{"formula": "Re-Os compound ReOs3", "sg": "Pm-3m", "case": "(111) face", "xc": "r²SCAN", "workfunction [eV]": 5.20}
{"formula": "CaMg4Ir", "sg": "Pmma", "case": "(101) surface", "xc": "r²SCAN", "workfunction [eV]": 3.08}
{"formula": "C49-titanium disilicide(131)", "xc": "r²SCAN", "workfunction [eV]": 4.49, "expt.": "TiSi2 (Fddd): work function 4 eV"}
{"formula": "Re2N (rhenium nitride)", "sg": "P6_3/mmc", "case": "(0001) face", "xc": "GGA-PBEsol", "workfunction [eV]": 5.81}
{"formula": "D023-ZrGa3", "sg": "I4/mmm", "case": "(116) surface", "xc": "LDA", "workfunction [eV]": 4.31}
{"formula": "TaNb2B6 (tantalum niobium boride)", "sg": "P6/mmm", "case": "(10-13) face", "xc": "r2SCAN+rVV10", "workfunction [eV]": 4.43}
{"formula": "TaCoP (tantalum cobalt phosphide)", "sg": "Pnma", "case": "(112) face", "xc": "r²SCAN", "workfunction [eV]": 4.49}
{"formula": "V-Ru-Os compound V5Ru2Os", "sg": "I4/mmm", "case": "(112) face", "xc": "r2SCAN+rVV10", "workfunction [eV]": 4.28}